V_Ga near the interface of an Al₂O₃ layer on the As-terminated In₀.₅Ga₀.₅As(001) surface (5.4 Å into the In0.5Ga0.5As from interface 2, the lower As-terminated (001) face of In0.5Ga0.5As against Al2O3, at a site bonded to 4 As) was studied in TASK (remark: one site in one model; the defect moves or rebonds away from this site; includes a wider rearrangement of the stack; not converged with the cell's size; the same calculation in HSE06 missed its lab check), where its E(+1/-1) − E_V, with E_V of In₀.₅Ga₀.₅As equals 0.23 eV.

Within harmonic transition-state theory on rev-vdW-DF2, the reaction Ni(tmeda)Cl* → Ni(tmeda)* + Cl* on Al-terminated NiAl(100) (tmeda: tetramethylethylenediamine) (remark: this method missed its lab check on barriers) is found to have a log10 of the forward rate coefficient in s⁻¹ at 200 °C of 10.8, a log10 of the forward rate coefficient in s⁻¹ at 300 °C of 11.1, a log10 of the forward rate coefficient in s⁻¹ at 400 °C of 11.3 and a log10 k_b (s⁻¹ per site, unit coverages) at 300 °C of 9.9.